## strontium-substituted ZrO$_2$ in the ferroelectric o-phase (Pca21) with a cation doping level of 6.25%, a compensating vacancy concentration of 3.12% of O sites and sequential dopant filling of adjacent (001) cation layers, stress-free, Zr30Sr2O62 cell, uniform polarization reversal with oxygen crossing the cation planes, through Pbcm
DFT-r2SCAN results
remark: not checked against measurements
polarization switching barrier: 138.4 meV per formula unit
ΔE(reversed − initial), same dopant site occupancy: 0.0 meV per formula unit
P$_s$ = ΔP/2 along the c axis: 61.5 μC cm⁻²

## ZrO$_2$ (polar orthorhombic Pca2₁) doped with Gd on 6.25% of the cation sublattice and charge-balanced by vacancies on 1.56% of O sites, (111) film at -1% biaxial strain, one quasi-random Zr30Gd2O63 cell, uniform polarization reversal with the polar and spacer layers swapping roles
HSE06 on r²SCAN+rVV10 geometries results
remark: not checked against measurements
polarization switching barrier: 20.8 meV per formula unit

## wurtzite GaN alloyed with Mg and Ti at 25% and 25% of the cation sites, respectively, stress-free, one quasi-random Ga24Mg12Ti12N48 cell, lowest unconstrained path found for polarization reversal in 48 formula units
DFT-PBEsol results
remark: not checked against measurements
polarization switching barrier: 78.0 meV per formula unit

## ZrO$_2$ (polar orthorhombic Pca2₁) doped with Sb on 12.5% of the cation sublattice and charge-balanced by vacancies on 3.12% of O sites, stress-free, one quasi-random Zr28Sb4O62 cell, lowest unconstrained path found for polarization reversal in 32 formula units
r²SCAN+rVV10 results
remark: not checked against measurements; its saddle is one of uniform reversal
polarization switching barrier: 25.9 meV per formula unit

## HfO$_2$ (polar orthorhombic Pca2₁) doped with Sr on 3.12% of the cation sublattice and charge-balanced by vacancies on 1.56% of O sites, (111) film at +3% biaxial strain, one quasi-random Hf31SrO63 cell, lowest unconstrained path found for polarization reversal in 32 formula units
DFT (LDA) results
remark: not checked against measurements; the path passes a structure below both polar states
polarization switching barrier: 16.4 meV per formula unit

## Pca2_1 HfO$_2$:Ce (6.25% of cation sites) with the dopants placed in successive adjacent cation planes perpendicular to the polar phase's c axis, stress-free, Hf30Ce2O64 cell, uniform polarization reversal with oxygen crossing the cation planes, through Pbcm
DFT-PBEsol results
remark: not checked against measurements
polarization switching barrier: 164.8 meV per formula unit
ΔE(reversed − initial), same dopant site occupancy: -0.1 meV per formula unit
P$_s$ = ΔP/2 along the c axis: 69.2 μC cm⁻²

## ZrO$_2$ (polar orthorhombic Pca2₁) doped with Ca on 3.12% of the cation sublattice and charge-balanced by vacancies on 1.56% of O sites, (001) film at -1% biaxial strain, one quasi-random Zr31CaO63 cell, uniform polarization reversal with oxygen crossing the cation planes, through Pbcm
DFT (LDA) results
remark: not checked against measurements
polarization switching barrier: 137.9 meV per formula unit
ΔE(reversed − initial), same dopant site occupancy: -0.1 meV per formula unit
P$_s$ = ΔP/2 along the c axis: 65.4 μC cm⁻²

## polar orthorhombic (Pca21) ZrO2 with Y on 3.12% of the cation sites and Ta on 3.12% of the cation sites, stress-free, one quasi-random Zr30YTaO64 cell, uniform polarization reversal with the polar and spacer layers swapping roles
HSE06 on r²SCAN+rVV10 geometries results
remark: not checked against measurements; the band's highest image may be no saddle; may be too low, as this method's own top may lie elsewhere; another path to the same state is lower
polarization switching barrier: 36.6 meV per formula unit

## wurtzite-structure GaN with 6.25% cation-site occupancy by silicon and 2.08% charge-compensating metal-site vacancies, stress-free, one quasi-random Ga44Si3N48 cell, uniform polarization reversal through the layered hexagonal structure
DFT (LDA) results
remark: not checked against measurements
polarization switching barrier: 452.5 meV per formula unit
ΔE(reversed − initial), same dopant site occupancy: 0.0 meV per formula unit
P$_s$ = ΔP/2 along the c axis: 138.4 μC cm⁻²

## Ce-substituted Pca2₁ ZrO$_2$, 6.25% of cation sites, (111) film at -3% biaxial strain, one quasi-random Zr30Ce2O64 cell, uniform polarization reversal with oxygen crossing the cation planes, through Pbcm
HSE06 on r²SCAN+rVV10 geometries results
remark: not checked against measurements
polarization switching barrier: 137.5 meV per formula unit

## wurtzite AlN alloyed with Mg and Ta at 25% and 12.5% of the cation sites, respectively, (0001) film at +1% biaxial strain, one quasi-random Al30Mg12Ta6N48 cell, uniform polarization reversal through the layered hexagonal structure
HSE06 on r²SCAN+rVV10 geometries results
remark: not checked against measurements
polarization switching barrier: 165.4 meV per formula unit

## wurtzite Al0.75Sc0.25N with Y on 12.5% of the cation sites, stress-free, one quasi-random Al30Sc12Y6N48 cell, uniform polarization reversal through the layered hexagonal structure
HSE06 on r²SCAN+rVV10 geometries results
remark: not checked against measurements
polarization switching barrier: 112.9 meV per formula unit

## Ce-substituted Pca2₁ Hf$_{0.5}$Zr$_{0.5}$O$_2$, 6.25% of cation sites, (001) film at -1% biaxial strain, one quasi-random Hf15Zr15Ce2O64 cell, lowest unconstrained path found for polarization reversal in 32 formula units
r²SCAN+rVV10 results
remark: not checked against measurements
polarization switching barrier: 37.1 meV per formula unit

## Hf$_{0.5}$Zr$_{0.5}$O$_2$ (polar orthorhombic Pca2₁) doped with Ba on 3.12% of the cation sublattice and charge-balanced by vacancies on 1.56% of O sites, stress-free, one quasi-random Zr16Hf15BaO63 cell, lowest unconstrained path found for polarization reversal in 32 formula units
DFT-PBEsol results
remark: not checked against measurements
polarization switching barrier: 51.1 meV per formula unit

## ZrO$_2$ (polar orthorhombic Pca2₁) doped with Mg on 3.12% of the cation sublattice and charge-balanced by vacancies on 1.56% of O sites, (001) film at +1% biaxial strain, one quasi-random Zr31MgO63 cell, uniform polarization reversal with the polar and spacer layers swapping roles
r²SCAN+rVV10 results
remark: not checked against measurements; probably an upper bound
polarization switching barrier: 32.8 meV per formula unit

## polar orthorhombic (Pca21) ZrO2 with La on 3.12% of the cation sites, Al on 3.12% of the cation sites and compensating vacancies on 1.56% of the O sites, stress-free, one quasi-random Zr30LaAlO63 cell, uniform polarization reversal through the tetragonal structure
HSE06 on r²SCAN+rVV10 geometries results
remark: not checked against measurements
polarization switching barrier: 19.3 meV per formula unit

## Pca21-phase HfO$_2$ doped with 3.12% Al and 3.12% Gd (cation-site basis) and containing 1.56% compensating O vacancies (O-site basis), stress-free, one quasi-random Hf30AlGdO63 cell, uniform polarization reversal with the polar and spacer layers swapping roles
r²SCAN+rVV10 results
remark: not checked against measurements; another path to the same state is lower
polarization switching barrier: 82.5 meV per formula unit

## Hf$_{0.5}$Zr$_{0.5}$O$_2$ (polar orthorhombic Pca2₁) doped with La on 6.25% of the cation sublattice and charge-balanced by vacancies on 1.56% of O sites, (001) film at -2% biaxial strain, one quasi-random Hf15Zr15La2O63 cell, uniform polarization reversal through the tetragonal structure
r²SCAN+rVV10 results
remark: not checked against measurements; the tetragonal structure is distorted
polarization switching barrier: 63.2 meV per formula unit
ΔE(reversed − initial), same dopant site occupancy: 48.5 meV per formula unit
P$_s$ = ΔP/2 along the c axis: 51.7 μC cm⁻²

## polar orthorhombic (Pca21) ZrO2 with Sc on 6.25% of the cation sites and compensating vacancies on 1.56% of the O sites, (001) film at 0% biaxial strain, one quasi-random Zr30Sc2O63 cell, uniform polarization reversal through the tetragonal structure
DFT-PBEsol results
remark: not checked against measurements
polarization switching barrier: 32.1 meV per formula unit
ΔE(reversed − initial), same dopant site occupancy: 4.2 meV per formula unit
P$_s$ = ΔP/2 along the c axis: 50.3 μC cm⁻²

## wurtzite AlN with 25% Sc on the cation sublattice, (0001) film at 0% biaxial strain, one quasi-random Al36Sc12N48 cell, lowest unconstrained path found for polarization reversal in 48 formula units
DFT-PBEsol results
remark: not checked against measurements
polarization switching barrier: 73.4 meV per formula unit

## cation-codoped polar orthorhombic ZrO$_2$ containing Y (6.25% of cation sites) and Nb (6.25% of cation sites), stress-free, one quasi-random Zr28Y2Nb2O64 cell, uniform polarization reversal with oxygen crossing the cation planes, through Pbcm
HSE06 on r²SCAN+rVV10 geometries results
remark: not checked against measurements
polarization switching barrier: 155.2 meV per formula unit

## wurtzite AlN with Zn on 4.17% of the cation sites and Ti on 4.17% of the cation sites, stress-free, one quasi-random Al44Zn2Ti2N48 cell, uniform polarization reversal through the layered hexagonal structure
DFT-PBEsol results
remark: not checked against measurements
polarization switching barrier: 174.0 meV per formula unit
ΔE(reversed − initial), same dopant site occupancy: 1.8 meV per formula unit
P$_s$ = ΔP/2 along the c axis: 132.2 μC cm⁻²

## Hf$_{0.5}$Zr$_{0.5}$O$_2$ (polar orthorhombic Pca2₁) doped with Al on 6.25% of the cation sublattice and charge-balanced by vacancies on 1.56% of O sites, (111) film at 0% biaxial strain, one quasi-random Hf15Zr15Al2O63 cell, uniform polarization reversal through the tetragonal structure
DFT (LDA) results
remark: not checked against measurements; the tetragonal structure is distorted
polarization switching barrier: 50.2 meV per formula unit
ΔE(reversed − initial), same dopant site occupancy: 37.7 meV per formula unit
P$_s$ = ΔP/2 along the c axis: 47.0 μC cm⁻²

## wurtzite GaN with 16.7% Y on the cation sublattice, stress-free, one quasi-random Ga40Y8N48 cell, lowest unconstrained path found for polarization reversal in 48 formula units
r²SCAN+rVV10 results
remark: not checked against measurements
polarization switching barrier: 90.2 meV per formula unit